## tetragonal ZrS2 (zirconium disulfide) (I41/amd)
r2SCAN results
formation enthalpy: -1.73 eV atom⁻¹
expt.: ZrS2 (hexagonal, P-3m1): formation enthalpy = -577.4 kJ/mol (298 K)

## trigonal LaTiTaO6 (P312)
RPBE results
remark: doubtful: it includes the strain energy of another functional's geometry
formation enthalpy: -3.00 eV atom⁻¹

## tetragonal Cs2WF4Cl2 (P4/mmm)
PBE results
formation enthalpy: -1.78 eV atom⁻¹

## TiNiSi (P-62m)
r2SCAN results
formation enthalpy: -0.72 eV atom⁻¹

## monoclinic MgZnW2O8 (P2)
PBE results
remark: doubtful: it includes the strain energy of another functional's geometry
formation enthalpy: -2.20 eV atom⁻¹

## rhombohedral Li2ScVRh4 (R-3m)
MS2 results
remark: doubtful: it includes the strain energy of another functional's geometry
formation enthalpy: -0.44 eV atom⁻¹

## trigonal GeBi3SbS7 (P3m1)
rev-vdW-DF2 results
formation enthalpy: -0.41 eV atom⁻¹

## tetragonal Hf2ZrSnSe8 (I-42m)
r2SCAN results
formation enthalpy: -1.05 eV atom⁻¹

## monoclinic HfGeSi4N8 (Pm)
SevenNet-l3i5+D3(BJ) (machine-learned potential) results
formation enthalpy: -1.04 eV atom⁻¹

## trigonal Sc2Bi2AsCl (P3m1)
optB88-vdW results
remark: doubtful: it includes the strain energy of another functional's geometry
formation enthalpy: -0.69 eV atom⁻¹

## orthorhombic MgGeZn2O4 (Ima2)
MACE-MPA-0 (machine-learned potential) results
formation enthalpy: -1.61 eV atom⁻¹

## Ge4Si3C (P3m1)
PET-MAD-S 1.6 (machine-learned potential) results
formation enthalpy: 0.32 eV atom⁻¹

## LuMn2BSi (Cmcm)
PBE results
formation enthalpy: -0.41 eV atom⁻¹

## trigonal Sn5Ge11 (P3m1)
PBEsol results
formation enthalpy: 0.06 eV atom⁻¹

## tetragonal Fe2Pt3Co3 (P4mm)
PBE results
remark: doubtful: it includes the strain energy of another functional's geometry
formation enthalpy: -0.11 eV atom⁻¹

## orthorhombic Ru2MnPt3Ni2 (Cmmm)
LDA results
remark: doubtful: it includes the strain energy of another functional's geometry
formation enthalpy: 0.06 eV atom⁻¹